Simulation summary

formula & case & theory & remark & result \\
\hline
TiN on top of diamond (110) & - & r2SCAN with HSE06 band edges & this method failed its lab check & n-type barrier height 4.50 eV; p-type barrier height 0.79 eV \\
Fm-3m Rh(111) on Pnma ScAlO3(100) & - & r2SCAN+rVV10 with HSE06 band edges & this method failed a lab check: a barrier's change between two metals on one substrate & n-type barrier height 2.87 eV; p-type barrier height 3.66 eV \\
PtSn2 on Ge(110) & - & r²SCAN & - & interface energy E$_{int}$ 0.71 J/m² \\
C2/m CuAl(11-2) on P21/c SrBiO3(10-1) & - & r2SCAN+rVV10 & - & minimum atom–atom distance between film and substrate 1.71 angstrom; interface dipole potential step ΔV 0.48 eV \\
P63/mmc CuScO2(10-10) on I4/mmm OsAl2(001) & - & r2SCAN+rVV10 & - & interfacial work of separation 2.03 J/m²; minimum atom–atom distance between film and substrate 1.80 angstrom; interface dipole potential step ΔV 0.56 eV \\
substitutional Si on the Ga site at the As-terminated ErAs(001)/GaAs(001) interface & at a coverage of 0.78 × 10¹⁴ atoms cm⁻² & r²SCAN & a nearly equal site gives another shift; the Fermi level reaches a band edge; an idealized interface; this method failed its lab check on Si and Ge & change in n-type Schottky barrier height (doped − undoped) -0.07 eV \\
Fm-3m MnO(100) on Pmn21 Cu2ZnSiS4(110) & - & r2SCAN+rVV10 & - & interfacial work of separation 0.60 J/m²; minimum atom–atom distance between film and substrate 2.07 angstrom; interface dipole potential step ΔV -0.80 eV \\
RhSn2 on ZnO(10-10) & - & r2SCAN with HSE06 band edges & this method failed its lab check & n-type barrier height 0.11 eV; p-type barrier height 2.39 eV \\